Simulation summary

When a freestanding (111) thin film (t = 1.78 nm) of Ir (Fm-3m, No. 225) (8 atomic layers, with 7.8 O atoms/nm² adsorbed in an ordered layer on the top face, 300 K, current along [10-1]) is calculated with PBEsol + non-self-consistent spin-orbit coupling on rescaled r²SCAN geometries (remark: not checked against measurements), the Sharvin conductance per width G_Sh/W at a Fermi-level offset of -0.2 eV is 29.9 G₀/nm, the Sharvin conductance per width G_Sh/W at a Fermi-level offset of -0.1 eV is 29.4 G₀/nm, the Sharvin conductance per width G_Sh/W at a Fermi-level offset of +0.1 eV is 28.6 G₀/nm and the Sharvin conductance per width G_Sh/W at a Fermi-level offset of +0.2 eV is 28.5 G₀/nm.

We ran RPBE on rescaled r²SCAN geometries on a free-standing 0.72 nm thick (100) film of Cu (Fm-3m) (4 atomic layers, with 7.8 Cl atoms/nm² adsorbed in an ordered layer on the top face, 300 K, current along [001]) (remark: not checked against measurements) and found that its Sharvin conductance per width G_Sh/W at a Fermi-level offset of -0.2 eV is 6.87 G₀/nm, its Sharvin conductance per width G_Sh/W at a Fermi-level offset of -0.1 eV is 6.97 G₀/nm, its Sharvin conductance per width G_Sh/W at a Fermi-level offset of +0.1 eV is 5.57 G₀/nm and its Sharvin conductance per width G_Sh/W at a Fermi-level offset of +0.2 eV is 5.50 G₀/nm.

When a free-standing 0.31 nm thick (111) film of CoSi2 (Fm-3m) (3 atomic layers, both faces Si-terminated and cut 0.77 Å above the next Co layer, 300 K, current along [1-21]) is calculated with r2SCAN (remark: not checked against measurements), the ballistic conductance per unit width is 4.41 G₀/nm, the area-normalized ballistic conductance is 1.12 ×10¹⁵ S/m², the per-area ballistic conductance ratio (G/A)/(G/A)_bulk is 1.37 and the fraction of bulk conductivity at the same constant scattering time is 1.51.